Computed values

Within DFT (r2SCAN), a thin (110)-oriented layer of Ti2TaIr (about 9 Å thick, with Ni for the outermost Ir) is found to have a work function of 4.28 eV. The (110) surface of Sc2NiIn2Sn4 [Cmmm] (12.4 Å film) was studied in r²SCAN+rVV10, where its work function equals 4.15 eV. Within DFT (r2SCAN), the Sc6BiSe3(100) surface [P21/m] (10.0 Å film) is found to have a work function of 3.01 eV. the TiTaSb(001) surface [I4/mmm] (7.1 Å film) was studied in BEEF-vdW, where its work function equals 3.72 eV. the Sr2Ni2As2N(010) surface [C2/m] (5.9 Å film) was studied in HSEsol, where its work function equals 3.87 eV. Within DFT (PBEsol), Sc4Ni6SiGe [P-3m1] is found to have a volume of 13.6 Å³ per atom. Ga8P2As4BiSb [I-42m] was studied in GFN1-xTB (tight binding), where its shear modulus (Hill average) equals 25.28 GPa, its Young's modulus (Hill average) equals 65.77 GPa, its highest zone-centre vibration of the computed cell equals 291.9 cm⁻¹, its energy of mixing from Ga4PAs2Sb and Ga4PAs2Bi in the P-4m2 structure equals -2.167 meV/atom, its Poisson's ratio (Hill average) equals 0.301 and its longitudinal speed of sound in a polycrystal equals 4.189 km/s. Within DFT (r2SCAN), Ag2Zn2TeO6 [C2/m] is found to have an energy of formation of -1.05 eV per atom. Bromine on the selenium site (Br_Se) in rock-salt lead selenide (1 in 16) was studied in DFT (r2SCAN), where its computed widest gap near the Fermi level equals 0.501 eV and its computed gap between filled and empty levels equals 0.000 eV. Experimentally, undoped PbSe (cubic, Fm-3m) has a band gap of 0.27 eV (300 K). Within r²SCAN+rVV10, a two-dimensional crystal of MgPbBr4 [P2/m] (1 layer) is found to have an energy of formation of -1.49 eV per atom. Within DFT (PBEsol), the (100) surface of AgCuF3 [Pnma] (8.3 Å film) (remark: doubtful) is found to have a net moment of 0.07 μB per atom. Within DFT (r2SCAN), the LaGaSe2(110) surface [Cmcm] (8.2 Å film) is found to have a mean distance to the nearest neighbour of 2.678 Å, a distance between the film's outermost nuclei of 7.792 Å and a shortest distance between two atoms of 2.407 Å. Within hybrid DFT (HSE06), the (001) surface of In4SnTe5 [I4/mmm] (15.5 Å film) is found to have a density of states within about 0.2 eV of the Fermi level of 0.366 states/eV per atom. Within hybrid DFT (HSE06), a neutral S-on-Se antisite in Rb4SSe [P4/mmm] (48-atom cell, from the pure elements) is found to have a defect formation energy of 0.19 eV. Within PET-OMat-S (machine-learned potential), the (110) surface of PbSn2SSe2 [I4/mmm] (5.9 Å film) is found to have a surface energy of 0.06 J/m². the TiTaAl(10-10) surface [P63/mmc] (15.8 Å film) was studied in r²SCAN+rVV10, where its density of states within about 0.2 eV of the Fermi level equals 0.611 states/eV per atom. Within WC, the MgSc2Pd4Sn(11-20) surface [R-3m] (9.1 Å film) (remark: doubtful: it includes the strain energy of another functional's geometry) is found to have a surface energy of 1.39 J/m². the Rh2Ni3(0001) surface [R-3m] (10.3 Å film) was studied in DFT (r2SCAN), where its density of states within about 0.2 eV of the Fermi level equals 0.928 states/eV per atom, its spin polarisation near the Fermi level equals -58.42 % and its largest spin moment on one atom equals 1.013 μB. Within DFT (PBEsol), a neutral palladium vacancy defect (Vac_Pd) (site 2 of 4) in LaPd9In2 [P4/mmm] (24-atom cell, from the pure elements) is found to have a defect formation energy of 1.28 eV. A thin (001)-oriented layer of Pd2Au4In3 (about 8 Å thick (on the ordered crystal's own axes), with Ag for the outermost In) was studied in DFT (r2SCAN), where its density of states within about 0.2 eV of the Fermi level equals 0.353 states/eV per atom. CaInB2O6 [R-3] was studied in r²SCAN+SOC, where its density of states within about 0.4 eV of the Fermi level equals 0.443 states/eV per atom. Within vdW-DF-cx, the SrNi4P2(001) surface [P42/mnm] (3.5 Å film) (remark: doubtful) is found to have a density of states within about 0.2 eV of the Fermi level of 0.844 states/eV per atom. Ta10MoWCo8 [I4/mmm] was studied in DFT (PBEsol), where its density of states within about 0.4 eV of the Fermi level equals 1.124 states/eV per atom and its energy of mixing from Ta5MoCo4 and Ta5WCo4 in the P4/mmm structure equals 0.291 meV/atom. A neutral platinum vacancy defect (Vac_Pt) in MgPt4Pd4 [I4/mmm] (27-atom cell, from the pure elements) was studied in PET-OMAD-S (machine-learned potential), where its defect formation energy equals 1.60 eV.